| crystal | space group | method | result |
|---|---|---|---|
| tetragonal Mn<sub>2</sub>CuO<sub>4</sub> | I4<sub>1</sub>/amd | r2SCAN+U | magnetic moment 1.00 μB/atom |
| Li5NS | P-6m2 | r2SCAN+rVV10 | atomic volume 12.4 Å^3/atom |